Simulation summary

| compound | space group | case | method | remark | highest Γ-point phonon frequency [1/cm] |
|---|---|---|---|---|---|
| TeCl3 | Cm, No. 8 | - | DFT-LDA | without LO-TO splitting | 308 |
| In4PSb3 | P3m1, No. 156 | - | HSE06 hybrid DFT | without LO-TO splitting | 303 |
| TlSe-type InGaTe2 | - | at 4 gigapascals | DFT (PBEsol) | without LO-TO splitting | 220 |
| Pb2CdSn3Se6 | C2/m | - | DFT (PBEsol) | without LO-TO splitting | 151 |
| Cd5Hg2S6Se | Imm2, No. 44 | -1% uniaxial strain parallel to [100] | Stillinger-Weber (force field) | without LO-TO splitting | 381 |
| ZrIrP | F-43m, No. 216 | - | r2SCAN meta-GGA | without LO-TO splitting | 254 |
| Ti2MoPt | Fm-3m, No. 225 | - | SevenNet-l3i5 (machine-learned potential) | without LO-TO splitting | 213 |
| CaAgSeBr | R-3m, No. 166 | constrained to the CaAgSeI lattice | rVV10 | without LO-TO splitting | 220 |